| crystal | space group | case | functional | electron affinity [eV] |
|---|---|---|---|---|
| cubic Cr₄CoNiS₈(110) surface | F4̄3m | NiCoCr₂S₄-terminated, with 2 S beneath, from the bulk band edges | DFT-r2SCAN | 5.4 |
| monoclinic TaInSr₂O₆(001) surface | C2/m | terminated by a half-occupied layer of In, with O beneath, from the bulk band edges | DFT-HSE06 | -0.4 |
| r-BS | R-3m | (0001) surface, ending in S over B, from the bulk band edges | DFT-HSE06 | 2.7 |
| tetragonal Ga₂BiS₄(101) surface | P4/nnc | terminated by a half-occupied layer of S, with a half-occupied layer of Ga, a half-occupied layer of S, S, Ga, S and Bi beneath, from the bulk band edges | DFT-HSE06 | 3.5 |